DFT results

non-crystalline InGaZnO4 formed by cooling at 3 kelvin per picosecond, O atom (bonded to 2 In and 2 Zn; 3.58 Å from the defect) at an O vacancy holding one H (charge -1; as H on metal; the missing O was bonded to 1 Ga and 2 Zn; nearest metals Ga at 1.8 Å, Zn at 2.0 Å, Zn at 2.7 Å, Ga at 3.0 Å and Ga at 3.3 Å) by HSE06 on r²SCAN geometries (remark: such values missed their lab check; a learned potential made the glass; metals trap two of the electrons, and in HSE06 such forms are almost never as stable as charge +1; includes a lasting rearrangement of the glass; the sign means little, as η is near 1) -> C_Q (e²qQ/h) of ¹⁷O 2.93 MHz
interstitial O in amorphous In-Zn oxide (In:Zn = 1:3), at a site where it rests at charge 0 as a peroxide ion, with O bonded to Zn at 2.08 Å, In at 2.27 Å, and O bonded to Zn at 2.02 Å, Zn at 2.02 Å, Zn at 2.05 Å by r²SCAN (remark: a learned potential made the glass; not checked against measurements, and a related check on crystals missed; one site in one model; includes a lasting rearrangement of the glass) -> charge-state transition level (0/2-) referenced to the VBM 0.39 eV